First-principles data

rev-vdW-DF2 run on reaction Cu(acac)* + H* → Cu* + Hacac* on Cu(111), Hacac: acetylacetone (enol), acac: acetylacetonate (remark: the saddle is only one stage's, and another may be higher; DFT didn't follow the whole path) finished: Cu-O distance in the transition state (breaking bond) = 2.88 Å, O-H distance in the transition state (forming bond) = 0.99 Å, magnitude of the transition state's imaginary frequency (rigid slab) = 64 cm-1, net Bader charge on the adsorbate in the transition state = 0.04 e, zero-point correction to the forward barrier = 0.09 eV
transition-state theory on ωB97M(2)//PBE0-D3(BJ) run on gas-phase reaction CoCp2 + H2O → CoCp(OH) + CpH (remark: not checked against measurements; the saddle lies below the separated products; far from the other functionals; a ground state's spin is unsure; the products need a change of spin; the barrier from the reactants' complex may be much higher) finished: log10 of the rate per molecule in s⁻¹ under 100 Pa of the co-reactant (200 °C) = -15.5, log10 of the rate per molecule in s⁻¹ under 100 Pa of the co-reactant (300 °C) = -12.3, log10 of the rate per molecule in s⁻¹ under 100 Pa of the co-reactant (400 °C) = -10.0
DFT-PBEsol run on W (Im-3m, No. 229), chromium replacing tungsten at the pure edge (1/2)⟨111⟩ dislocation, Burgers vector b = 1/2⟨111⟩, ξ = ⟨112⟩, glide on (110), linear defect density of 1 per 7.7 Å (remark: the same calculation in r2SCAN missed its lab check) finished: binding energy to the dislocation (positive if they attract) = 0.94 eV
r2SCAN-D4//ωB97X-D3(BJ) run on the gas-phase dissociative electron attachment e⁻ + SI2 → SI⁻ + I (remark: not checked against measurements) finished: thermochemical threshold energy at 0 K = -0.86 eV
transition-state theory on r2SCAN+rVV10 run on clean Ru(0001), reaction Ti(NMe2)4 → C8H23N4Ti* + H* (by C-H scission; Ti(NMe2)4 = tetrakis(dimethylamido)titanium) at a full inhibitor layer of acetylacetone (enol) (bound by Hacac → C5H7O2* + ½ H2; 2.5 per nm²), lateral cell area 1.57 nm², under 10 Pa of gas (remark: not checked against measurements; a product has no bond to the surface, and might desorb; assumes that the H is carried off; the inhibitors move aside, over an unknown barrier; with estimated vibrations) finished: log10 of the net rate per site in s⁻¹, ignoring competing reactions (150 °C) = -12.1, log10 of the net rate per site in s⁻¹, ignoring competing reactions (250 °C) = -11.1, log10 of the net rate per site in s⁻¹, ignoring competing reactions (350 °C) = -10.4
transition-state theory on r2SCAN+rVV10 (no better than guessing on published processes) run on bare TiN(100) versus amorphous Al2O3 with 7.2 OH per nm², initial uptake of bis(tert-butylimido)bis(dimethylamido)molybdenum after the inhibitor butanal (100 Pa; a layer with a one-molecule gap in each cell wherever it stays), precursor at 10 Pa (remark: this method missed its lab check on sticking probabilities; first steps on ideal surfaces, not a film's selectivity; one patch of a glass that a learned potential made; the limits are for a further step that takes 1 s or no time; the slab has a lower form; this approach missed its lab check on selectivity; uptake on Al2O3 is rough; uptake on TiN(100) is rough) finished: lower limit of log10 of the uptake rate on TiN(100) over that on Al2O3 (250 °C) = -25.0, lower limit of log10 of the uptake rate on TiN(100) over that on Al2O3 (350 °C) = -24.0, upper limit of log10 of the uptake rate on TiN(100) over that on Al2O3 (250 °C) = -23.6, upper limit of log10 of the uptake rate on TiN(100) over that on Al2O3 (350 °C) = -21.0
collision-limit rate theory on r2SCAN-D4//ωB97X-D3(BJ) run on gas-phase reaction MoO2Br2 + Si(OSiH3)3 → MoOBr2 + Si(O)(OSiH3)3, second reactant: a molecular model of an E′ centre, which is a threefold Si with an unpaired electron; surface modeled: silica (remark: not checked against measurements; no saddle was found, and the real rate may be far lower; the pair has a much lower bound form, so the molecule may stay on the site instead; the pair may be trapped as a complex) finished: log10 of an upper bound on the rate constant in cm³ molecule⁻¹ s⁻¹ (100 °C, high-pressure limit) = -26.4, log10 of an upper bound on the rate constant in cm³ molecule⁻¹ s⁻¹ (200 °C, high-pressure limit) = -22.6, log10 of an upper bound on the rate constant in cm³ molecule⁻¹ s⁻¹ (300 °C, high-pressure limit) = -20.1, log10 of an upper bound on the rate constant in cm³ molecule⁻¹ s⁻¹ (400 °C, high-pressure limit) = -18.3
transition-state theory on PBE0-D3(BJ) run on gas-phase reaction Si(iPr)(OMe)3 → SiH(OMe)3 + propene (remark: not checked against measurements) finished: log10 of the high-pressure rate constant in s⁻¹ (200 °C) = -24.9, log10 of the high-pressure rate constant in s⁻¹ (300 °C) = -18.3, log10 of the high-pressure rate constant in s⁻¹ (400 °C) = -13.7
HSE06 on r2SCAN geometries run on amorphous In-Ga-Zn-O (In:Ga:Zn = 5:1:6), O atom (bonded to 1 In and 3 Zn; 2.55 Å from the defect) at an O vacancy holding two H (charge +2; as one H on metal and a hydroxyl; the missing O was bonded to 1 In and 3 Zn; nearest metals Zn at 1.8 Å, In at 2.0 Å, Zn at 2.4 Å, Zn at 2.4 Å and In at 3.6 Å) (remark: such values missed their lab check; a learned potential made the glass; includes a lasting rearrangement of the glass) finished: quadrupole coupling C_Q of ¹⁷O = 3.88 MHz
ωB97M-V//ωB97X-D3(BJ) run on reactant complex of the gas-phase abstraction Ir(EtCp)(chd) + CH3 → Ir(cyclo[C(CH2CH2)CHCHCHCH])(chd) + CH4, doublet; chd: 1,3-cyclohexadiene (remark: not checked against measurements) finished: enthalpy at 298 K relative to the separated reactants = -4.3 kJ/mol
PBEsol + Boltzmann transport with a constant mean free path run on CsCu4Se3 (P4/mmm), r2SCAN structure (remark: not checked against measurements) finished: transverse orbital magnetoresistance Δρ/ρ (averaged over three axes, with field times mean free path at 100 T nm) = 1.2 %, transverse orbital magnetoresistance Δρ/ρ (averaged over three axes, with field times mean free path at 1000 T nm) = 39 %, longitudinal orbital magnetoresistance Δρ/ρ (averaged over three axes, with field times mean free path at 100 T nm) = 0.39 %, longitudinal orbital magnetoresistance Δρ/ρ (averaged over three axes, with field times mean free path at 1000 T nm) = 5.5 %
DFT (r2SCAN) run on O vacancy occupied by a single H atom in amorphous In-Ga-Zn-O (In:Ga:Zn = 2:1:2), q = -1, H–Ga = 1.56 and 1.86 Å, nearest O at 2.24 Å from H (remark: a learned potential made the glass; this method's wavenumbers just missed their lab check) finished: highest harmonic wavenumber of H = 1976 cm-1, Bader charge of H = -0.44 e
HSE06-D3(BJ)//r2SCAN+rVV10 run on β-ZrF4(100) with one added ZrF4 unit, ligand transfer F* + Al(CH3)3 → CH3* + AlF(CH3)2, which hands CH3 to the added Zr atom (originally bonded to 6 F), 1.54 nm² surface cell (remark: r2SCAN+rVV10 missed its lab check on barriers; a lower path may exist) finished: activation barrier (from the adsorbed state) = 0.60 eV, transition-state energy (relative to the separated reactants) = -0.67 eV, reverse barrier (from the adsorbed products) = 0.91 eV
scalar-relativistic r2SCAN run on isolated neutral H–Mn atom pair, lowest of the calculated electronic states finished: highest occupied orbital energy (0.05 Å apart) = -4.20 eV, highest occupied orbital energy (0.07 Å apart) = -4.23 eV, highest occupied orbital energy (0.1 Å apart) = -4.33 eV, highest occupied orbital energy (0.125 Å apart) = -4.45 eV, highest occupied orbital energy (0.15 Å apart) = -4.58 eV, highest occupied orbital energy (0.2 Å apart) = -4.68 eV
DFT (r2SCAN) run on diamond cubic Si, Fe_Si finished: distance from the Fe atom to its nearest neighbour, Si (charge 0) = 2.36 Å, displacement of the Fe atom from the lattice site (charge 0) = 0.03 Å, distance from the Fe atom to its nearest neighbour, Si (charge -1) = 2.24 Å, displacement of the Fe atom from the lattice site (charge -1) = 0.09 Å
r2SCAN+rVV10 run on t-Hf0.5Zr0.5O2 (space group P42/nmc) co-doped with 3.12% La and 3.12% Sc on cation sites plus 1.56% compensating V_O per O site, fully relaxed Hf15Zr15LaScO63 supercell, one special quasi-random structure (remark: not checked against measurements; the tetragonal cell is distorted, and is tetragonal only on average) finished: shortest edge of the pseudocubic cell = 5.093 Å, middle edge of the pseudocubic cell = 5.096 Å, longest edge of the pseudocubic cell = 5.190 Å
harmonic transition-state theory on optB88-vdW//rev-vdW-DF2 run on the reaction WO2I2* → WO2I* + I* on Si-terminated tetragonal WSi2(112) (remark: the same calculation in rev-vdW-DF2 missed its lab check on barriers; the saddle is mainly another motion than the bond's breaking) finished: log10 of the backward rate constant in s⁻¹ (300 °C, per site at unit coverages) = 2.6, log10 of the reaction probability per collision from the gas (300 °C) = 0.0
r2SCAN+rVV10 run on Mo(110) precovered with 0.5 ML O in threefold hollow sites (2×1), with 3.6 Cl/nm² then adsorbed, 1.12 nm² surface cell (remark: a rebuilt layer, which a real surface needn't reach; this method missed its lab check on level shifts) finished: work function = 5.30 eV, change in work function from the unmodified surface = 0.13 eV
r2SCAN+rVV10 run on free-standing rock-salt (Fm-3m) GaN(110) slab with 3 cation layers, no adsorbates (remark: not checked against measurements) finished: mean bond length in cation layer 1 (counted from the surface, mean of both faces) = 2.093 Å, mean bond length in cation layer 2 (counted from the surface, mean of both faces) = 2.070 Å
optB88-vdW on rev-vdW-DF2 geometries run on pristine (-111) facet of monoclinic-phase ZrO2, ordered monolayer of the sulfonic acid C12H26O3S (R-SO3H → RSO3* + H*, R = dodecyl, H* on a surface anion), molecules packed at 4.51 per nm², 2 to a cell (remark: not checked against measurements) finished: reaction energy per molecule (from the uncoated surface and the gas, negative if favourable) = -3.65 eV
PBE0-D3(BJ) run on gas-phase reaction Bi(OiPr)3 + NH3 → Bi(NH2)(OiPr)2 + iPrOH finished: magnitude of the transition state's imaginary frequency = 840 cm-1, N-H distance in the transition state (breaking bond) = 1.199 Å, Bi-O distance in the transition state (breaking bond) = 2.464 Å, O-H distance in the transition state (forming bond) = 1.290 Å, Bi-N distance in the transition state (forming bond) = 2.238 Å
r2SCAN on r2SCAN+rVV10 geometries run on O-covered Ir(111) (0.25 ML, fcc sites, 2×2), O atom (in C10H10Co2O4; bonded to C; O-C 1.15 Å; one of 2 alike) of reacted dicobalt hexacarbonyl tert-butylacetylene (split into C10H10Co2O4 (on Ir), CO (on Ir and O) and CO2 (with O from the slab, with no bond to the surface)), surface coverage 0.98 nm⁻² (remark: other products may be lower) finished: Bader charge of O (ground state) = -1.12 e, Bader charge of O (with the core hole, counting its charge) = -0.71 e, adsorbate's gain of Bader electrons with the core hole (which overstates the charge transfer) = 0.88, range of the initial-state O 1s shifts over the like atoms (highest less lowest) = 0.28 eV
ωB97M-V//ωB97X-D3(BJ) run on the gas-phase dissociation SnMe3Br⁻ → SnMe3⁻ + Br (remark: not checked against measurements) finished: dissociation energy at 0 K = 2.41 eV
HSE06 ΔSCF on r2SCAN+rVV10 geometries run on α-cristobalite SiO2(101) with 4.9 single silanols per nm², C atom (in C4H11NSi; bonded to 3 H and N; one of 2 alike) of the adsorbed product of the step O-SiMe2(NMe2)* + H → O-SiMe(NMe2)(CH2)* + H2 (earlier: SiMe2(NMe2)2 binds at O-H and loses NMe2 as HNMe2), coverage 0.61 per nm² (remark: not checked against measurements; the product may have lower forms) finished: core-level C 1s binding-energy shift (relative to C bonded to 3 H and N in gaseous SiMe2(NMe2)2) = 0.21 eV